Relaxed structures from a DFT study of the reaction O-Zr(NMe2)3* + N2H4 → O-Zr(NMe2)2(NHNH2)* + HNMe2 (co-reactant's ligand exchange; following O-H* + Zr(NMe2)4 → O-Zr(NMe2)3* + HNMe2; the grafted Zr is bonded to one O and one OH of the surface) on α-cristobalite SiO2(101) with 4.9 single silanols per nm²

They can include metastable forms, forms that only their symmetry keeps from distorting, and reference structures, such as a clean host or a free molecule. Many lattices were held, and may come from another functional. Learned potentials proposed many of the starting structures, and made any amorphous part.

A slab (4 C, 30 H, 4 N, 64 O, 32 Si and 1 Zr atoms), relaxed in r2SCAN+rVV10 with the first 40 atoms held:
135
Lattice="12.8567 0 0 -2.0524 12.6918 0 0 0 27.5" pbc="T T F"
H 7.08 2.814 6
H 3.353 5.987 6
H -0.375 9.16 6
H 8.755 12.333 6
H 1.73 0.184 6.474
H 10.859 3.357 6.474
H 7.132 6.53 6.474
H 3.405 9.703 6.474
O 5.86 1.102 7.332
O 2.133 4.275 7.332
O 11.262 7.448 7.332
O 7.535 10.621 7.332
Si 6.589 2.542 7.355
Si 2.862 5.715 7.355
Si -0.866 8.888 7.355
Si 8.264 12.061 7.355
Si 2.254 0.294 7.843
O 9.266 0.518 7.774
Si 11.383 3.467 7.843
O 5.539 3.691 7.774
Si 7.656 6.64 7.843
O 1.812 6.864 7.774
Si 3.929 9.813 7.843
O 10.942 10.037 7.774
O 0 2.816 7.898
O 9.129 5.989 7.898
O 5.402 9.162 7.898
O 1.675 12.335 7.898
Si 5.232 0.017 8.345
O 2.383 1.84 8.29
Si 1.505 3.19 8.345
O 11.512 5.013 8.29
Si 10.634 6.363 8.345
O 7.785 8.186 8.29
Si 6.907 9.536 8.345
O 4.058 11.358 8.29
O 7.806 2.577 8.414
O 4.078 5.75 8.414
O 0.351 8.923 8.414
O 9.48 12.096 8.414
Si 9.108 1.72 8.854
O 10.407 2.678 8.866
Si 5.378 4.89 8.851
O 6.679 5.851 8.866
Si 1.653 8.064 8.853
O 2.956 9.021 8.866
Si 10.78 11.238 8.853
O -0.775 12.194 8.867
O 5.229 0.698 9.807
O 1.525 3.837 9.82
O 10.661 7.005 9.824
O 6.904 10.176 9.831
O 5.193 4.293 10.341
O 1.478 7.467 10.345
O 10.568 10.658 10.347
O 8.945 1.143 10.359
Si 4.54 0.446 11.244
O 9.173 5.364 11.237
O 1.732 11.708 11.175
O 0.071 2.182 11.252
Si 0.858 3.601 11.265
Si 9.979 6.77 11.261
O 5.463 8.539 11.292
Si 6.256 9.95 11.288
O 3.533 1.647 11.623
O -0.163 4.816 11.584
O 8.97 7.989 11.588
O 5.245 11.157 11.652
Si 9.424 1.379 11.89
Si 5.659 4.513 11.876
Si 1.934 7.716 11.881
Si 11.083 10.864 11.871
O 7.133 3.909 12.145
O -0.306 10.24 12.074
O 10.884 0.77 12.189
O 9.527 2.949 12.25
O 5.786 6.088 12.213
O 3.399 7.096 12.18
O 2.065 9.284 12.208
O -1.658 12.431 12.242
O 5.741 0.482 12.335
Si 1.238 10.674 12.342
Si 12.446 1.129 12.394
O 2.008 3.637 12.395
Si 8.674 4.314 12.373
O 11.128 6.78 12.402
Si 4.952 7.455 12.388
O 7.435 9.981 12.398
Si -0.39 5.931 12.738
Si 8.754 9.107 12.741
Si 5.004 12.342 12.721
O 8.353 0.606 12.838
Si 3.32 2.764 12.795
O 4.609 3.754 12.836
O 0.868 6.945 12.83
O 10.034 10.089 12.841
O 1.52 11.373 13.741
O 8.903 4.992 13.841
O -0.133 1.785 13.86
O 5.214 8.056 13.888
H 6.148 8.114 14.146
H 0.795 1.777 14.153
O 2.969 2.114 14.22
H 9.814 4.953 14.168
O -0.723 5.202 14.16
O 8.387 8.375 14.155
O 4.593 11.748 14.2
H -0.312 4.345 14.322
H 8.77 7.503 14.309
H 6.342 1.564 14.597
H 3.662 1.624 14.805
H 5.227 11.346 14.805
H 3.934 9.004 15.141
H -0.482 12.012 15.101
H 5.602 2.931 15.425
C 5.903 1.878 15.543
Zr 2.437 11.626 15.525
N 3.244 9.463 15.734
N 4.756 1.048 15.908
C -0.547 11.685 16.142
H 2.669 8.774 16.212
H -1.227 10.819 16.18
H 6.689 1.849 16.313
N 3.779 10.474 16.61
N 0.768 11.349 16.665
H -1.015 12.494 16.726
H 3.838 2.672 16.923
C 4.141 1.629 17.106
H 3.256 1.061 17.399
H 4.36 10.103 17.352
H 4.841 1.639 17.955
C 0.682 10.894 18.036
H 0.024 10.016 18.126
H 1.671 10.625 18.414
H 0.265 11.672 18.696

A slab (4 C, 30 H, 4 N, 64 O, 32 Si and 1 Zr atoms), relaxed in r2SCAN+rVV10 with the first 40 atoms held:
135
Lattice="12.8567 0 0 -2.0524 12.6918 0 0 0 27.5" pbc="T T F"
H 7.08 2.814 6
H 3.353 5.987 6
H -0.375 9.16 6
H 8.755 12.333 6
H 1.73 0.184 6.474
H 10.859 3.357 6.474
H 7.132 6.53 6.474
H 3.405 9.703 6.474
O 5.86 1.102 7.332
O 2.133 4.275 7.332
O 11.262 7.448 7.332
O 7.535 10.621 7.332
Si 6.589 2.542 7.355
Si 2.862 5.715 7.355
Si -0.866 8.888 7.355
Si 8.264 12.061 7.355
Si 2.254 0.294 7.843
O 9.266 0.518 7.774
Si 11.383 3.467 7.843
O 5.539 3.691 7.774
Si 7.656 6.64 7.843
O 1.812 6.864 7.774
Si 3.929 9.813 7.843
O 10.942 10.037 7.774
O 0 2.816 7.898
O 9.129 5.989 7.898
O 5.402 9.162 7.898
O 1.675 12.335 7.898
Si 5.232 0.017 8.345
O 2.383 1.84 8.29
Si 1.505 3.19 8.345
O 11.512 5.013 8.29
Si 10.634 6.363 8.345
O 7.785 8.186 8.29
Si 6.907 9.536 8.345
O 4.058 11.358 8.29
O 7.806 2.577 8.414
O 4.078 5.75 8.414
O 0.351 8.923 8.414
O 9.48 12.096 8.414
Si 9.109 1.72 8.848
O 10.407 2.68 8.866
Si 5.379 4.891 8.852
O 6.68 5.85 8.867
Si 1.649 8.062 8.851
O 2.953 9.018 8.867
Si 10.783 11.238 8.855
O -0.774 12.197 8.866
O 5.224 0.688 9.806
O 1.538 3.852 9.813
O 10.666 7.013 9.82
O 6.87 10.177 9.836
O 8.947 1.132 10.344
O 1.441 7.444 10.329
O 5.218 4.292 10.35
O 10.604 10.668 10.357
O 0.126 2.176 11.248
O 9.17 5.397 11.241
Si 4.594 0.458 11.27
Si 0.881 3.607 11.258
Si 9.991 6.796 11.261
O 5.484 8.551 11.347
Si 6.263 9.972 11.322
O 1.802 11.713 11.297
O 3.555 1.651 11.618
O -0.163 4.795 11.587
O 8.996 8.016 11.596
O 5.261 11.172 11.741
Si 9.45 1.387 11.862
Si 5.7 4.524 11.877
Si 1.945 7.666 11.853
Si -1.73 10.872 11.882
O 10.915 0.772 12.137
O 3.408 7.017 12.071
O -0.262 10.253 12.098
O 9.583 2.967 12.182
O 7.168 3.909 12.185
O 5.807 6.09 12.226
O 2.096 9.23 12.179
O 5.814 0.572 12.323
O -1.617 12.441 12.258
Si 12.468 1.128 12.38
O 2.052 3.671 12.374
Si 8.721 4.316 12.362
O 11.146 6.782 12.395
Si 4.93 7.443 12.396
O 7.477 10.008 12.392
Si 1.292 10.62 12.397
Si -0.385 5.919 12.735
O 8.384 0.677 12.843
Si 3.345 2.781 12.765
O 0.89 6.907 12.829
Si 8.786 9.135 12.754
O 10.075 10.105 12.848
Si 5.039 12.366 12.821
O 4.684 3.715 12.858
O -0.154 1.806 13.848
O 8.97 4.937 13.853
O 5.03 7.994 13.917
O 1.594 11.174 13.863
H 9.902 4.973 14.123
O -0.749 5.183 14.148
H 0.754 1.757 14.185
O 3.006 2.147 14.209
H 5.893 8.302 14.22
O 8.447 8.415 14.174
H 6.021 2.412 14.291
H -0.35 4.319 14.305
H 8.812 7.537 14.326
O 4.705 11.975 14.328
H 3.736 1.701 14.733
H 6.894 1.043 14.756
N 6.27 1.812 15.09
Zr 2.851 11.566 15.38
H -0.009 12.563 15.442
N 5.117 1.108 15.635
H 6.765 2.379 15.778
H 3.399 7.96 16.155
H 1.948 8.974 16.301
H 5.609 9 16.365
N 3.766 10.029 16.359
H 4.885 1.556 16.516
H 5.725 10.766 16.454
C 0.131 12.493 16.525
C 2.98 8.848 16.651
C 5.139 9.904 16.784
N 1.39 11.845 16.84
H 2.115 0.823 16.943
H -0.72 11.925 16.934
H 2.932 8.646 17.735
H 5.222 9.825 17.881
C 1.534 11.661 18.266
H 2.47 11.142 18.49
H 0.704 11.063 18.677
H 1.532 12.618 18.817
